Simulation summary

Crystal	Case	Theory	Remark	Result
Cu_6 cluster on the clean TaC(100) surface	unreacted adsorbed state	RPBE	the same calculation in r2SCAN+rVV10 missed its lab check	energy of the heaped or upright form less the flat-lying form -0.42 eV
substrate-free HfO2 film 5 cation layers thick, cut parallel to the (101) plane of the tetragonal P42/nmc crystal	6 adsorbed H2O per face per 45 Å² surface unit cell, indices based on a 3.6 × 3.6 × 5.2 Å unit cell	one-shot HSE06 on r2SCAN+rVV10 orbitals and geometries	not checked against measurements	ΔE vs. bulk m-phase (P21/c) and free H2O at 0 K -9.7 meV per cation; parent-crystal ΔE vs. bulk monoclinic (P21/c) 155.5 meV per cation
dissociative electron attachment to gas-phase ZnCl2(AsH3) yielding Cl⁻ and ZnCl(AsH3)	-	r2SCAN-D4//ωB97X-D3(BJ)	not checked against measurements	thermochemical threshold at 0 K 0.89 eV
Mo (110), bare	reaction HfCl4 → HfCl3* + Cl* at a full inhibitor layer of aniline (bound by aniline → C6H6N* + ½ H2; 2.6 per nm²), 1.54 nm² surface unit cell	optB88-vdW//r2SCAN+rVV10	not checked against measurements; an unconfirmed saddle; the inhibitors move aside, over an unknown barrier	apparent activation energy relative to the separated reactants 0.04 eV; activation energy E_a referenced to the adsorbed state 0.72 eV; ΔE_TS = E_TS(with inhibitor) − E_TS(without inhibitor), best site on each surface 2.80 eV